Calculated properties

[r2SCAN + T-matrix and Boltzmann transport] 4H-SiC (P63mc), Br on C's site, 4H polytype, hexagonal (h) C site, charge +3, no free-carrier scattering, 1e20 defects/cm³, averaged over directions (remark: this method missed its lab check on dopants that give free carriers; the defect's scattering is probably a little low): lattice thermal conductivity at 300 K (with only the defect's force-constant change) = 268 W/(m K)
[PBEsol (partly with r2SCAN force constants) + T-matrix and Boltzmann transport] 2H-AlN, Pt-for-Al substitution, charge -3, Pt relaxed off the site, no free-carrier scattering, averaged over directions (remark: the same calculation in r2SCAN missed its lab check on dopants that give free carriers; the defect's scattering is probably a little low): lattice thermal conductivity at 300 K (1e17 defects/cm³) = 307 W/(m K), lattice thermal conductivity at 300 K (1e18 defects/cm³) = 281 W/(m K), lattice thermal conductivity at 300 K (1e19 defects/cm³) = 196 W/(m K), lattice thermal conductivity at 300 K (1e20 defects/cm³) = 69.5 W/(m K)
[PBEsol (partly with r2SCAN force constants) + T-matrix and Boltzmann transport] diamond-cubic Ge (Fd-3m), substitutional N, charge -1, no free-carrier scattering (remark: the same calculation in r2SCAN missed its lab check on dopants that give free carriers; from a small supercell, whose images affect the defect strongly; the host's gap nearly or wholly closes in this functional; the force constants are rough): lattice thermal conductivity at 300 K (1e17 defects/cm³) = 49.9 W/(m K), lattice thermal conductivity at 300 K (1e18 defects/cm³) = 49.7 W/(m K), lattice thermal conductivity at 300 K (1e19 defects/cm³) = 48.0 W/(m K), lattice thermal conductivity at 300 K (1e20 defects/cm³) = 37.6 W/(m K), lattice thermal conductivity at 300 K (1e21 defects/cm³) = 17.3 W/(m K)
[PBEsol (partly with r2SCAN force constants) + Boltzmann transport (3- and 4-phonon and isotope scattering)] ZnTe (F-43m) (remark: well above measurements, though those samples conduct poorly): lattice thermal conductivity at 300 K (free paths limited by boundaries to 20 nm) = 2.89 W/(m K), lattice thermal conductivity at 300 K (free paths limited by boundaries to 100 nm) = 6.32 W/(m K), lattice thermal conductivity at 300 K (free paths limited by boundaries to 1000 nm) = 13.5 W/(m K)
[r2SCAN + T-matrix and Boltzmann transport] zincblende AlP, O-for-P substitution, charge -1, O relaxed off the site, no free-carrier scattering, 1e20 defects/cm³ (remark: this method missed its lab check on dopants that give free carriers; the defect's scattering is probably a little low): lattice thermal conductivity at 300 K (free paths limited by boundaries to 20 nm) = 9.99 W/(m K), lattice thermal conductivity at 300 K (free paths limited by boundaries to 100 nm) = 19.0 W/(m K), lattice thermal conductivity at 300 K (free paths limited by boundaries to 1000 nm) = 32.6 W/(m K)
[PBEsol (partly with r2SCAN force constants) + T-matrix and Boltzmann transport] wurtzite GaN (P63mc), P-for-N substitution, neutral, 1e20 defects/cm³, averaged over directions (remark: the same calculation in r2SCAN missed its lab check): lattice thermal conductivity at 300 K (free paths limited by boundaries to 20 nm) = 17.1 W/(m K), lattice thermal conductivity at 300 K (free paths limited by boundaries to 100 nm) = 40.5 W/(m K), lattice thermal conductivity at 300 K (free paths limited by boundaries to 1000 nm) = 85.5 W/(m K)
[PBEsol (partly with r2SCAN force constants) + T-matrix and Boltzmann transport] Si-I, substitutional Sn, neutral (remark: the same calculation in r2SCAN missed its lab check): lattice thermal conductivity at 300 K (1e17 defects/cm³) = 131 W/(m K), lattice thermal conductivity at 300 K (1e18 defects/cm³) = 126 W/(m K), lattice thermal conductivity at 300 K (1e19 defects/cm³) = 107 W/(m K), lattice thermal conductivity at 300 K (1e20 defects/cm³) = 63.9 W/(m K), lattice thermal conductivity at 300 K (1e21 defects/cm³) = 23.3 W/(m K)
[PBEsol (partly with r2SCAN force constants) + T-matrix and Boltzmann transport] zincblende GaAs, P-for-Ga substitution, charge +2, no free-carrier scattering, 1e20 defects/cm³ (remark: the same calculation in r2SCAN missed its lab check on dopants that give free carriers): lattice thermal conductivity at 300 K (with only the defect's mass change) = 32.9 W/(m K)
[r2SCAN + T-matrix and Boltzmann transport] zincblende InP, Li interstitial, charge +1, no free-carrier scattering (remark: this method missed its lab check on dopants that give free carriers; the defect's scattering is probably a little low): lattice thermal conductivity at 300 K (1e17 defects/cm³) = 64.2 W/(m K), lattice thermal conductivity at 300 K (1e18 defects/cm³) = 63.8 W/(m K), lattice thermal conductivity at 300 K (1e19 defects/cm³) = 60.1 W/(m K), lattice thermal conductivity at 300 K (1e20 defects/cm³) = 42.5 W/(m K), lattice thermal conductivity at 300 K (1e21 defects/cm³) = 20.3 W/(m K)
[PBEsol (partly with r2SCAN force constants) + T-matrix and Boltzmann transport] beta-Ga2O3 (C2/m), La-for-Ga substitution, octahedral Ga site, neutral, 1e20 defects/cm³, averaged over directions (remark: the same calculation in r2SCAN missed its lab check): lattice thermal conductivity at 300 K (free paths limited by boundaries to 20 nm) = 4.85 W/(m K), lattice thermal conductivity at 300 K (free paths limited by boundaries to 100 nm) = 7.04 W/(m K), lattice thermal conductivity at 300 K (free paths limited by boundaries to 1000 nm) = 9.60 W/(m K)
[PBEsol (partly with r2SCAN force constants) + T-matrix and Boltzmann transport] diamond (C), Cu interstitial, charge +1, no free-carrier scattering (remark: the same calculation in r2SCAN missed its lab check on dopants that give free carriers; may not be converged in the phonon mesh; from a small supercell, whose images affect the defect strongly; rough, as a distortion around the defect is nearly unstable): lattice thermal conductivity at 300 K (1e17 defects/cm³) = 2250 W/(m K), lattice thermal conductivity at 300 K (1e18 defects/cm³) = 2050 W/(m K), lattice thermal conductivity at 300 K (1e19 defects/cm³) = 1200 W/(m K), lattice thermal conductivity at 300 K (1e20 defects/cm³) = 284 W/(m K), lattice thermal conductivity at 300 K (1e21 defects/cm³) = 45.1 W/(m K)
[r2SCAN + T-matrix and Boltzmann transport] zincblende Ge0.5Si0.5 (F-43m), Hf-for-Si substitution, ordered model, neutral, 1e20 defects/cm³ (remark: this method missed its lab check; the real, disordered material conducts heat much less well): lattice thermal conductivity at 300 K (free paths limited by boundaries to 20 nm) = 6.95 W/(m K), lattice thermal conductivity at 300 K (free paths limited by boundaries to 100 nm) = 12.5 W/(m K), lattice thermal conductivity at 300 K (free paths limited by boundaries to 1000 nm) = 18.4 W/(m K)
[HSE06 (partly with r2SCAN force constants) + T-matrix and Boltzmann transport] α-Al2O3 (R-3c), In-for-Al substitution, neutral, 1e20 defects/cm³, averaged over directions (remark: the same calculation in r2SCAN missed its lab check): lattice thermal conductivity at 300 K (with only the defect's mass change) = 29.0 W/(m K), lattice thermal conductivity at 300 K (with only the defect's force-constant change) = 34.2 W/(m K)
[r2SCAN + T-matrix and Boltzmann transport] AlSb (F-43m), B on Sb's site, charge -2, no free-carrier scattering, 1e20 defects/cm³ (remark: this method missed its lab check on dopants that give free carriers; the defect's scattering is probably a little low): lattice thermal conductivity at 300 K (with only the defect's force-constant change) = 34.9 W/(m K)
[r2SCAN + T-matrix and Boltzmann transport] rhombohedral GaInZnO4 (R3m), Ti-for-Ga substitution, ordered model, charge +1, no free-carrier scattering, averaged over directions (remark: this method missed its lab check on dopants that give free carriers; the defect's scattering is probably a little low; the real, disordered material conducts heat much less well): lattice thermal conductivity at 300 K (1e17 defects/cm³) = 24.8 W/(m K), lattice thermal conductivity at 300 K (1e18 defects/cm³) = 24.8 W/(m K), lattice thermal conductivity at 300 K (1e19 defects/cm³) = 24.7 W/(m K), lattice thermal conductivity at 300 K (1e20 defects/cm³) = 24.1 W/(m K), lattice thermal conductivity at 300 K (1e21 defects/cm³) = 20.1 W/(m K)
[HSE06 (partly with r2SCAN force constants) + T-matrix and Boltzmann transport] cubic BAs (F-43m), H-for-As substitution, neutral, H relaxed off the site (remark: the same calculation in r2SCAN missed its lab check; from a small supercell, whose images affect the defect strongly): lattice thermal conductivity at 300 K (1e17 defects/cm³) = 1560 W/(m K), lattice thermal conductivity at 300 K (1e18 defects/cm³) = 1170 W/(m K), lattice thermal conductivity at 300 K (1e19 defects/cm³) = 399 W/(m K), lattice thermal conductivity at 300 K (1e20 defects/cm³) = 104 W/(m K)
[HSE06 (partly with r2SCAN force constants) + T-matrix and Boltzmann transport] c-BP, Si interstitial, neutral, 1e20 defects/cm³ (remark: the same calculation in r2SCAN missed its lab check; from a small supercell, whose images affect the defect strongly): lattice thermal conductivity at 300 K (with only the defect's force-constant change, as if it had no mass) = 207 W/(m K)
[r2SCAN + T-matrix and Boltzmann transport] c-BN, As-for-B substitution, charge +1, 1 unpaired electron, no free-carrier scattering, 1e20 defects/cm³ (remark: this method missed its lab check on dopants that give free carriers; the defect's scattering is probably a little low; leaves out scattering by the defect's spin or reorientation): lattice thermal conductivity at 300 K (with only the defect's force-constant change) = 457 W/(m K)
[HSE06 (partly with r2SCAN force constants) + T-matrix and Boltzmann transport] rutile SnO2 (P42/mnm), F-for-O substitution, charge +1, no free-carrier scattering, 1e20 defects/cm³, averaged over directions (remark: the same calculation in r2SCAN missed its lab check on dopants that give free carriers): lattice thermal conductivity at 300 K (with only the defect's mass change) = 47.6 W/(m K)
[r2SCAN + T-matrix and Boltzmann transport] beta-Si3N4, Pt-for-Si substitution, charge -4, Pt relaxed off the site, no free-carrier scattering, 1e20 defects/cm³ (remark: this method missed its lab check on dopants that give free carriers; the defect's scattering is probably a little low; this method makes the pure crystal's conductivity far too high): lattice thermal conductivity at 300 K (perpendicular to c) = 34.4 W/(m K), lattice thermal conductivity at 300 K (along c) = 61.1 W/(m K)
[PBEsol (partly with r2SCAN force constants) + T-matrix and Boltzmann transport] zincite (ZnO), Fe-for-Zn substitution, charge +1, 5 unpaired electrons, no free-carrier scattering, 1e20 defects/cm³, averaged over directions (remark: the same calculation in r2SCAN missed its lab check on dopants that give free carriers; leaves out scattering by the defect's spin or reorientation): lattice thermal conductivity at 300 K (with only the defect's mass change) = 46.1 W/(m K)